{"formula": "amorphous InGaO_x (In/Ga = 2/1)", "case": "O atom (bonded to 3 In; to 4 In without the defect; 2.99 Å from the defect) at interstitial H (charge -1; as a hydroxyl; nearest metals In at 2.6 Å, In at 2.6 Å, In at 2.8 Å, In at 2.9 Å and In at 3.3 Å)", "xc": "DFT-r2SCAN", "remark": "not checked against measurements; a learned potential made the glass; metals trap two of the electrons, and in HSE06 such forms are almost never as stable as charge +1; without the cell's charged background, about 0.2 eV higher per unit of positive charge; with the core hole its sign may differ", "initial-state O 1s core-level shift (CLS) from the mean O binding energy in the defect-free film [eV]": -0.04, "initial-state O 1s core-level binding energy shift relative to the same atom in the defect-free structure [eV]": -0.65}
{"formula": "amorphous multicomponent oxide with In, Ga and Zn cations in a mole ratio of 1:1:2", "case": "O atom (bonded to 1 In, 1 Ga and 1 Zn; 3.09 Å from the defect) at an O vacancy (charge 0; the missing O was bonded to 2 In and 1 Ga; nearest metals Ga at 1.5 Å, In at 1.7 Å, In at 2.2 Å, Ga at 3.3 Å and Ga at 3.5 Å)", "xc": "LAK on r²SCAN geometries", "remark": "such values missed their lab check; a learned potential made the glass", "C_Q (e²qQ/h) of ¹⁷O [MHz]": 4.67}
{"formula": "α-cristobalite SiO2(101) with 4.9 single silanols per nm²", "case": "band of the O-H stretch of hydrogen-bonded OH bonded to Si (the lower in wavenumber of 2 such; one mode per cell) at the reacting site before the step O-Ru(C5H5)(CO)2* + H2O → O-Ru(OH)(CO)2* + CpH (earlier: RuCpEt(CO)2 binds at O-H and loses Et as C2H6), 1.6 nm² cell", "xc": "r²SCAN+rVV10", "remark": "such values missed their lab check in r2SCAN+rVV10; rough for a hydrogen-bonded group", "band position with Morse anharmonic correction [cm-1]": 3241}
{"formula": "4H-SiC", "sg": "P63mc", "case": "Al on Si's site next to a vacancy of C, 4H polytype, charge -2, Cs symmetry, local vibrational mode: the 2nd highest of 3, mostly of atoms other than the defect's Al, in a phonon gap", "xc": "PBEsol at r²SCAN's lattice", "remark": "its lab check passed, but had no case like this", "harm. freq. [cm-1]": 666}
{"formula": "wurtzite AlN", "sg": "P63mc", "case": "Y on Al's site, charge +1, spin 1/2, about Cs symmetry, nucleus: Al with 4 N at 1.86 to 1.90 Å, 5.27 Å from the atom with the most spin, mean of 2 alike", "xc": "r²SCAN on HSE06 geometries", "remark": "the isotropic part lacks core polarization", "a_iso(²⁷Al) [MHz]": 1.53, "²⁷Al anisotropic hyperfine constant b (A∥ = a + 2b) [MHz]": 0.18}
{"formula": "amorphous In-Ga oxide (In:Ga = 1:2)", "case": "O atom (bonded to 3 Ga; 2.71 Å from the defect) at interstitial H (charge -1; as H on metal; nearest metals Ga at 1.6 Å, In at 2.5 Å, Ga at 2.7 Å, Ga at 2.8 Å and In at 3.5 Å)", "xc": "LAK on r²SCAN geometries", "remark": "such values missed their lab check; a learned potential made the glass; usually not the lowest form at this charge; includes a lasting rearrangement of the glass", "C_Q (e²qQ/h) of ¹⁷O [MHz]": 4.75}
{"formula": "alpha-AlF3(11-20)", "case": "reaction Al(py)* + pyridine(g) → Al(py)2* (py = pyridine) at a top Al atom (originally bonded to 5 F), A = 1.39 nm² per surface cell", "xc": "r²SCAN+rVV10", "remark": "not checked against measurements; a state may be metastable", "ΔE of ligand uptake [eV]": -1.59}
{"formula": "Al diffusion along the Σ11 (113)[1-10] symmetric tilt grain boundary in fcc Rh", "xc": "DFT-PBEsol", "remark": "the same calculation in r2SCAN missed its lab check", "segregation energy, E_seg, with respect to the most stable bulk site in Rh (negative for attraction) [eV]": -0.13}
{"formula": "clean α-Al2O3(0001) surface", "case": "Cl atom (in Cl2Si; bonded to Si, and to Al of the surface; Cl-Si 2.35 Å, Cl-surface Al 2.28 Å) of the adsorbed product of the step SiCl3* → SiCl2* + Cl* (earlier: Si2Cl6 dissociates at its bond to SiCl3; SiCl3 = trichlorosilyl), adsorbate coverage of 0.73 per nm²", "xc": "HSE06 ΔSCF on r²SCAN+rVV10 geometries", "remark": "its lab check passed, but had no case like this; the product may have lower forms", "BE(Cl 2p3/2) relative to E_vac of the surface prior to adsorption (single-line experimental calibration) [eV]": 205.20}
{"formula": "Si-site vacancy close to the interface of a HfO2/SiO2 bilayer on Si(110)", "case": "0.6 Å into the Si from interface 4, the lower (110) face of Si against SiO2, at a site bonded to 1 O + 3 Si, Fermi level at the VBM of Si, against Si", "xc": "HISS", "remark": "one site in one model; the defect moves or rebonds away from this site; includes a wider rearrangement of the stack; not converged with the cell's size; not checked against measurements", "formation energy of the defect with charge q = -2 [eV]": 6.60}
{"formula": "vacuum-separated Hf0.5Zr0.5O2 (011) slab containing 8 cation planes and constructed from the non-centrosymmetric orthorhombic structure (space group Pca2_1)", "case": "polar axis along c, alternating Hf and Zr planes, 4 H2O adsorbed on each surface and 1 H⁺ transferred from the positive to the negative surface per 37 Å² cell", "xc": "r²SCAN+rVV10", "remark": "not checked against measurements; the bare film is only metastable", "H2O adsorption energy per cell relative to the bare film (negative = favorable) [eV]": -11.645}
{"formula": "6L MoS2 (AbA/BcB/CaC/AbA/BcB/AbA)", "case": "sites labeled bottom to top, uppercase for anions and lowercase for cations", "xc": "HSE06 on r²SCAN+rVV10 geometries", "remark": "not checked against measurements", "difference in mean electrostatic potential at the atomic sites (layer 2 minus layer 1, counted from the bottom) [mV]": -43.1, "difference in mean electrostatic potential at the atomic sites (layer 3 minus layer 2, counted from the bottom) [mV]": -51.3, "difference in mean electrostatic potential at the atomic sites (layer 4 minus layer 3, counted from the bottom) [mV]": -51.8, "difference in mean electrostatic potential at the atomic sites (layer 5 minus layer 4, counted from the bottom) [mV]": -50.8, "difference in mean electrostatic potential at the atomic sites (layer 6 minus layer 5, counted from the bottom) [mV]": 42.1}
{"formula": "Nb", "sg": "Im-3m", "case": "Co on Nb's site at the coherent twin boundary on (112), after sliding sideways from the ideal structure", "xc": "PBEsol on r²SCAN geometries", "remark": "not checked against measurements; this method finds another magnetic state", "E_seg at the site nearest the fault plane, negative for binding [eV]": 0.037, "fault segregation energy on the r2SCAN ground-state site near the fault, not the most stable site in this method, negative means binding [eV]": 0.112}
{"formula": "polar orthorhombic Hf0.5Zr0.5O2 (space group 29) with cation-site Gd at 12.5% and compensating O vacancies on 3.12% of the O sublattice", "case": "in-plane lattice fixed to the polar phase's (111) plane at +2% biaxial strain, most stable orientation of this phase, one Hf14Zr14Gd4O62 special quasirandom structure", "xc": "r²SCAN+rVV10", "remark": "not checked against measurements; the polar phase is strongly distorted; the best-oriented polar phase is strongly distorted", "energy difference from the polar Pca2_1 film, E − E_film(Pca2_1) [meV per formula unit]": 0.0}
{"formula": "h-boron nitride", "sg": "P63/mmc", "case": "N on the B site, M_tot = 0 μ_B at q = +2, M_tot = 1 μ_B at q = +1", "xc": "HISS + one-dimensional multiphonon theory with HSE06 coupling", "remark": "the repulsion is overstated; such values missed their lab check badly, and real capture can be far faster", "direct nonradiative multiphonon hole capture cross section at room temperature, initial charge state +1 [cm²]": 1.2e-21}
{"formula": "missing nitrogen atom with 2 added hydrogen atoms near the GaN(0001)/Al2SiO5 interface", "case": "1.5 Å deep in GaN, interface 1, Ga-face (0001) GaN/Al2SiO5", "xc": "DFT-r2SCAN", "remark": "one site in one model; the defect moves or rebonds away from this site; this method missed its lab check", "d(O-H), q = +3 [Å]": 0.993, "harmonic-approximation O-H stretch wavenumber ν̃ at q = +3 [cm-1]": 3245, "anharmonic O-H stretch wavenumber, charge state +3 [cm-1]": 2938, "harmonic ω(O-D) at charge state +3 [cm-1]": 2363, "anharmonically corrected O-D stretch wavenumber for charge state +3 [cm-1]": 2202}